DFT results

crystal; space group; case; method; remark; result
FeCoPd4; No. 123; (110) surface, t_film = 7.6 Å; r2SCAN; -; surface energy 1.81 J/m²
Cd2HgTe3; -; thin (100)-oriented layer, ~14 Å slab cut parallel to {11-20} of the hexagonal parent structure, with S occupying the outermost Te sites; HISS; -; electron affinity 4.24 eV
InGaSe2; P-6m2; Sn substituting for Ga (next to 1 In and 3 Se), 1 in 12; HSE06+D3(BJ); doubtful; "calculated widest gap near the Fermi level 0.454 eV; net spin moment of the cell 1 μB"
B5P2AsSb2; No. 160; -; MACE-MPA-0 (machine-learned potential); without LO-TO splitting; highest zone-center phonon frequency 559 cm⁻¹
Hf5TiMo2N8; P2/m; -; PBEsol; -; density of states within about 0.4 eV of the Fermi level 0.426 states/eV per atom
Sc5RhAg4; No. 123; (101) surface, t_film = 9.7 Å; optB88-vdW; doubtful: it includes the strain energy of another functional's geometry; surface energy 1.48 J/m²
ordered ZrSi0.5Ge0.5; No. 26; -; MS0; -; density of states within about 0.4 eV of the Fermi level 0.287 states/eV per atom
Ru2PtNiAl4; P4/mmm; -; PBEsol+SOC; -; density of states within about 0.4 eV of the Fermi level 0.336 states/eV per atom
RbSb2Se4; No. 2; arsenic replacing selenium (AsSe) (site 3 of 4), 1 out of 24; PBEsol; doubtful: this method may have relaxed the cell to another structure than the given one; substitution energy 1.51 eV
Ti2AlC; R-3m; neutral Ti-on-Al antisite, 28-atom cell; r2SCAN; -; "mean outward shift of the defect site's first shell of neighbours -0.030 Å; largest shift of a host atom 0.074 Å"
K2YBiS4; No. 10; neutral interstitial yttrium (Y_{i}), periodic cell with 32 atoms; HSE06; -; "calculated widest gap near the Fermi level 1.198 eV; calculated gap between filled and empty levels 1.052 eV; net spin moment of the cell 1 μB; largest spin moment on one atom 0.309 μB"
CsNpCuS3; Cmcm; -; r2SCAN; -; "density of states within about 0.4 eV of the Fermi level 0.055 states/eV per atom; spin polarisation near the Fermi level 99.66 %; largest spin moment on one atom 3.169 μB"
Pd5Te; Cmmm; (100) surface, 8.1 Å film; HSE06; doubtful: it includes the strain energy of another functional's geometry; surface energy 1.09 J/m²
ZrCo3B2; No. 191; -; vdW-DF-cx; -; density of states within about 0.4 eV of the Fermi level 0.547 states/eV per atom
Y2NiAl4Si2; I4/mmm; -; PET-OMat-S (machine-learned potential); -; "shear modulus (Hill average) 55.81 GPa; Young's modulus (Hill average) 139.4 GPa; elastic constant C11 156.6 GPa; elastic constant C12 63.08 GPa; elastic constant C13 51.53 GPa; elastic constant C33 188.7 GPa"
MnFe2Ni2; No. 123; (110) surface, t_film = 6.9 Å; MEAM (force field); -; surface energy 1.99 J/m²
Ga2Sn4BiAs; I-4; -; HSE06; -; formation energy 0.00 eV per atom
Ge2Bi2S5; P-3m1; -; TPSS; -; mean electron effective mass 0.22 electron masses
ordered Sn0.125Si0.375Ge0.5; No. 42; indium replacing tin (InSn), 1 out of 4; r2SCAN+SOC; -; substitution energy 0.40 eV
InGaZnO4; R3m; Ge substituting for Zn, 1 in 4; MACE-MPA-0 (machine-learned potential); -; substitution energy 1.56 eV
Ba3LaRuZnO8; No. 38; -; HLE16; -; net magnetic moment 0.21 μB per atom
Cs2TaClBr5; No. 107; sulfur replacing chlorine (SCl), 1 out of 4; r2SCAN; -; density of states within about 0.4 eV of the Fermi level 0.684 states/eV per atom
NbW2Ge2Si4; No. 107; (110) surface, t_film = 9.2 Å; optB86b-vdW; -; work function 4.47 eV
Ga4Al2P3As3; No. 6; neutral interstitial phosphorus (P_{i}), 24-atom supercell, elemental reference states; HSE06; doubtful: it includes the strain energy of another functional's geometry; formation energy 3.55 eV
RhSb; -; (001) film, about 10 Å thick, with Bi for the outermost Sb; r2SCAN; -; density of states within about 0.2 eV of the Fermi level 0.366 states/eV per atom
Hf2S3; No. 12; (010) surface, t_film = 10.6 Å; PBEsol; -; density of states within about 0.2 eV of the Fermi level 0.417 states/eV per atom
ordered ZrTe0.5Se0.5; No. 26; -; r2SCAN; -; "transverse speed of sound in a polycrystal 2.631 km/s; elastic Debye temperature 307.1 K"
H3SeBr; No. 160; -; PET-MAD-S 1.6+D3(BJ) (machine-learned potential); doubtful: it relaxed to a cell whose proportions differ from the given one's by over 8%; "elastic constant C44 7.94 GPa; Poisson's ratio (Hill average) 0.312"
Hf4Se; -; thin (100)-oriented layer, thickness of about 8 Å, with substitution of the outermost Hf by Zr; r2SCAN; -; calculated band gap 0.00 eV
CsRbMg2Sb2; P4mm; neutral Mg vacancy, 24-atom cell; r2SCAN; doubtful: the moment doesn't fit the electron count, so bands are partly filled on this k-mesh; "net spin moment of the cell 1.5 μB; largest spin moment on one atom 0.214 μB"
MgSiPAs; No. 9; (010) surface, t_film = 4.1 Å; SevenNet-l3i5 (machine-learned potential); -; surface energy 0.57 J/m²
TaNb2Al; No. 123; (110) surface, t_film = 4.8 Å; rev-vdW-DF2; -; work function 4.95 eV